Calculated properties

Crystal & Symmetry & Case & Functional & Remark & Axial ¹⁸³W hyperfine coupling b (A∥ = a + 2b) [MHz] \\
\hline
ordered Hf0.5Zr0.5O2 & Pc, No. 7 & W substitutional on Hf paired with the Hf vacancy, polar orthorhombic phase, Hf and Zr in alternate (001) planes, charge -1, spin 1/2, about C1 symmetry, nucleus: W with 7 O at 1.74 to 2.30 Å, part of the defect, 3.67 Å from the atom with the most spin & DD-PBE0 on HSE06 geometries & transition-metal guests' couplings missed their lab check; this charge is never the stable one; the isotropic part lacks core polarization & -0.05 \\